Computed values

* tetragonal KHF2(1 0 0) surface, 8.4-Å-thick slab: DFT (r2SCAN) surface energy γ 0.30 J m⁻²
* SnS2, two-dimensional crystal: DFT (PBEsol) electron affinity (EA) 5.20 eV